DFT results

compound; space group; system; theory; remark; result; observed
CdLi2GeTe4; I-42m, #121; -; HSE06 hybrid DFT; -; computed minimum direct energy gap 1.58 eV; -
ZrLu2O5; P-1, #2; window: 120 400; r2SCAN meta-GGA; with a line 73% as strong at 369 cm⁻¹; frequency of the most intense Raman mode in the 120–400 cm⁻¹ range 351 cm-1; -
SrV2O6; Pbcn; -; HSE06 hybrid DFT; -; computed energy band gap 3.43 eV; -
SrBi2Nb2O9; Cmc21; -; DD-r2SCANH with spin-orbit coupling; -; computed energy band gap 4.12 eV; band gap = 3.43 eV (orthorhombic)
Fe2GeSi; P4/mmm, #123; -; r2SCAN+rVV10; -; mean atomic volume 10.8 Å^3/atom; -
Nb2CAs MAX phase; P63/mmc; (10-12) surface; r2SCAN meta-GGA; -; specific surface energy 1.97 J/m²; -
Ti4CaSr3O12; C2, #5; (101) slab; r2SCAN+rVV10; -; specific surface energy 1.48 J/m²; -
Be4Pt5Na; Pmmm, #47; -; r2SCAN meta-GGA; -; mean atomic volume 15.4 Å^3/atom; -